Calculated properties

[r2SCAN meta-GGA] rhombohedral LaCuO3 (lanthanum copper oxide) (R-3c), Cu-site Ag (Ag_Cu), 1 out of 8: unit-cell parameter a = 5.536 Å, cell parameter along the c axis = 13.23 Å, ⟨d⟩ from the doped site to its 6 NNs = 2.072 Å, change in average atomic volume = 2.310 %